With r²SCAN, we obtain for interstitial C at the Lomer edge dislocation in Ge (space group Fd-3m) (Burgers vector 1/2⟨110⟩, line along ⟨110⟩, glide plane (001), core structure: 5/7 ring, one defect per 16.1 Å of line) (remark: the crystal between the cell's cores is strongly sheared) a shortest interatomic distance to C at the core in charge state 0 of 1.98 angstrom, a Loewdin partial charge of the carbon atom at the dislocation core, for overall defect charge 0 of -0.69 e, a core-centre distance of the minimum-energy site, charge 0 of 5.8 angstrom and an excess Voronoi volume of its most stable site in the clean dislocation core, for charge state 0 of 1.9 %.